Calculated properties

wurtzite AlN (P63mc), vacancy–Li complex (VN–LiAl), charge +2, spin 1/2, about Cs symmetry, nucleus: N with 3 Al at 1.82 to 1.85 Å and 1 Li at 1.86 Å, 3.31 Å from the atom with the most spin, mean of 2 alike by PBEsol on HSE06 geometries → isotropic ¹⁴N hyperfine coupling a 3.52 MHz, axial ¹⁴N hyperfine coupling b (A∥ = a + 2b) 4.68 MHz, quadrupole coupling eQVzz/h of ¹⁴N -0.57 MHz, net spin on the atom (in its Voronoi cell) 0.097 electrons
BN (F-43m), Si on B's site, charge 0, spin 1/2, about C3v symmetry, nucleus: N with 4 B at 1.55 to 1.57 Å, 3.94 Å from the atom with the most spin, mean of 3 alike by DD-PBE0 on HSE06 geometries (remark: this charge is never the stable one; the cell is far too small for this state) → isotropic ¹⁴N hyperfine coupling a 16.7 MHz, axial ¹⁴N hyperfine coupling b (A∥ = a + 2b) 0.01 MHz, quadrupole coupling eQVzz/h of ¹⁴N -0.16 MHz, net spin on the atom (in its Voronoi cell) 0.005 electrons